Simulation summary

MACE-MPA-0 (machine-learned potential) predicts that La3 N3 Ni1 [P4/mmm, no. 123] has a lowest optical phonon at the zone centre (negative if imaginary) of 72.37 cm⁻¹.
N12 gives PbCd2Te3 [P3m1] an energy of formation of -0.28 eV per atom.
r2SCAN+D3(BJ) predicts that C28H32ZnO9 [C2, no. 5] has a mean electron mass of 2.85 electron masses.
r2SCAN+rVV10 predicts that ordered Y2Hf1.5Zr1.5O9 [Cm, no. 8] has a hole mass (harmonic mean over directions) of 1.335 m_e.
HSE06+BSE predicts that wolframite-type GaTaO4 [P2/c] (+1% biaxial strain in the (001) plane) (remark: doubtful: the k-points may have missed a band edge, or a crossing of bands) has a binding energy of the lowest direct exciton of 0.569 eV.
MACE-MPA-0+D3(BJ) (machine-learned potential) gives BaP2HfO6 [R-3] (remark: doubtful: it relaxed to a cell whose proportions differ from the given one's by over 8%) a shear modulus (Hill average) of 36.68 GPa, a Young's modulus (Hill average) of 94.76 GPa, an elastic constant C11 of 138.5 GPa, an elastic constant C12 of 29.28 GPa, an elastic constant C13 of 61.76 GPa and an elastic constant C33 of 99.78 GPa.
M08-HX predicts that BaCO3 [Pmmn] has a computed band gap of 9.48 eV.
N12 predicts that S1 Se2 Sn3 Te3 [P3m1, no. 156] (remark: doubtful: it includes the strain energy of another functional's geometry) has an energy of formation of -0.16 eV per atom.
LAK gives Be4Mg2SeTe5 [Cm] (at 3 GPa) (remark: doubtful) a mean electron mass of 0.39 electron masses.
r2SCAN+rVV10 predicts that Cu1 Mn2 Se4 [C2/m, no. 12] has a computed band gap of 0.00 eV.
rev-vdW-DF2 gives SbNS2Cl6 [Immm] (at 8 GPa) a computed band gap of 0.50 eV.
PBEsol predicts that Cr1 N1 V1 [P-31m, no. 162] has a density of states within about 0.4 eV of the Fermi level of 0.893 states/eV per atom.